First-principles data

F⁻ formation from gaseous AlF3(CO) by electron-induced ion-pair dissociation, leaving AlF2(CO)⁺ was studied in B2GP-PLYP-D3(BJ)//ωB97X-D3(BJ) (remark: not checked against measurements), where its thermochemical threshold at 0 K equals 10.84 eV.
Within PBE0-D3(BJ)//ωB97X-D3(BJ), the gas-phase ion-pair formation e⁻ + GeMe3(OH) → GeMe3⁺ + OH⁻ + e⁻ (remark: not checked against measurements) is found to have a thermochemical threshold at 0 K of 9.09 eV.
the gas-phase dissociative electron attachment e⁻ + HfEt(NMe2)3 → Hf(NMe2)3 + C2H5⁻ was studied in r²SCAN-D4//ωB97X-D3(BJ) (remark: not checked against measurements), where its thermochemical threshold at 0 K equals 3.38 eV.
Within B2GP-PLYP-D3(BJ)//ωB97X-D3(BJ), I⁻ formation from gaseous InClI2 by electron-induced ion-pair dissociation, leaving InClI⁺ (remark: not checked against measurements) is found to have a thermochemical threshold at 0 K of 7.38 eV.